cubic Laves phase HfCo2 by LDA (VWN) => net magnetization 0.2 μB/atom
AlZnFe2Co4 (space group P4/mmm), 2 + 2 superlattice by PBEsol => net magnetization 1.2 μB/atom